Computed values

Compound	Case	Functional	Remark	Result
tetragonal perovskite BaTiO₃	Na dopant on a Ti site, μ_i = μ_i(pure element) for every species	rev-vdW-DF2 with HSE06 band edges	the perfect host is probably unstable at 0 K; not checked against measurements	formation energy with Fermi level in mid gap 6.78 eV; most stable charge with Fermi level in mid gap -3 e
aqueous-phase scission of the germanium–silicon bond in Ge(SiH₃)(OH)₂-SiH₃ (a molecular model for SiGe) by the F⁻ ion	associative pathway, 2 additional explicit waters, etchant concentration 1 mol/L	ωB97M-V/SMD//B3LYP-D4	this method missed its lab check; the change with temperature is unreliable; ωB97M-V's barriers for Ge and SiGe are far above those from measured etch rates	Gibbs energy barrier at 80 °C (largest rise from the reactants or any minimum reached first) 116.9 kJ/mol; log10 of the Eyring rate per bond in s⁻¹ (80 °C, 1 mol/L of etchant) -4.4